{"compound": "hexagonal gallium monoselenide", "space_group": "P-62c, hexagonal", "method": "r2SCAN+rVV10", "theoretical band gap [eV]": 1.63, "lab value": "GaSe (phase not stated): band gap 2.02 eV (298 K)"}
{"compound": "rhombohedral Mg2Ta2Mo3Si2N10", "space_group": "R3m, rhombohedral", "method": "r2SCAN", "energy of formation [eV per atom]": -1.08}
{"compound": "tetragonal La2Y2O4TeF2", "space_group": "I4/mmm, tetragonal", "method": "G0W0 with spin-orbit coupling", "theoretical band gap [eV]": 3.47}
{"compound": "rhombohedral RbHf4N5", "space_group": "R-3m, rhombohedral", "method": "r2SCAN+rVV10", "net moment [μB per atom]": 0.00}
{"compound": "orthorhombic Ga2AlAs3", "space_group": "Pmn21, orthorhombic", "method": "r2SCAN+rVV10", "volume [Å³ per atom]": 22.6}
{"compound": "Li4Ho3ScTe8", "space_group": "R-3m", "method": "r2SCAN+rVV10", "remark": "4f levels left out", "theoretical band gap [eV]": 1.09}
{"compound": "orthorhombic Ba3LaAl8", "space_group": "Pmma, orthorhombic", "method": "r2SCAN", "energy of formation [eV per atom]": -0.32}
{"compound": "Sr2SiS4", "space_group": "P21/m", "method": "r2SCAN+rVV10", "energy of formation [eV per atom]": -1.84}
{"compound": "orthorhombic Sr3BSbN2", "space_group": "Pnma, orthorhombic", "system": "neutral v_{N} defect", "method": "r2SCAN+rVV10", "change of the net moment by a vacancy [μB]": 1}
{"compound": "monoclinic Cu5TaO6", "space_group": "C2/m, monoclinic", "system": "(100) surface plane", "method": "r2SCAN+U+rVV10", "surface energy [J/m²]": 0.77}
{"compound": "orthorhombic TaNbN3", "space_group": "Pmmn, orthorhombic", "system": "(001) surface plane", "method": "r2SCAN", "work function [eV]": 5.17}
{"compound": "triclinic Mg7MnScGa8Al7O32", "space_group": "P1, triclinic", "method": "r2SCAN", "energy above competing phases [meV/atom]": 18}